compound & space group & system & method & result \\
\hline
MnGeO4 & I41md & - & HSE06 & average altermagnetic spin splitting (HSE06) 0.049 eV \\
Ta$_{2}$S$_{5}$ & P2$_{1}$/m & - & r²SCAN+rVV10 & volume 19.5 Å3/atom \\
Na$_{15}$Sn$_{4}$ReO$_{18}$F$_{2}$ & P2 & - & DD-r²SCANH with spin-orbit coupling & calculated E$_{gap}$ 2.80 eV \\
Ni$_{2}$Pd$_{9}$AgTe$_{2}$ & P4/mmm & - & r2SCAN & incompressibility 141 GPa \\
Y$_{2}$MgCo$_{5}$Ni$_{4}$ & Cm & - & r2SCAN & calculated E$_{gap}$ 0.00 eV \\
Sn3NbTe5 & P1 & - & r²SCAN+rVV10 & volume 30.6 Å3/atom \\
YNiRuIrPdZn & Pm & - & r2SCAN & E$_{form}$ -0.33 eV atom⁻¹ \\
Co$_{9}$Si & Imma & (001)-oriented surface & r2SCAN & electron work function 4.75 eV \\